First-principles data

formula, case, functional, remark, strain energy E_s [meV per atom]
3C-germanium carbide, "+3.6% uniaxial strain along [111], other dimensions held", LDA, doubtful: it includes the strain energy of another functional's geometry, 42.16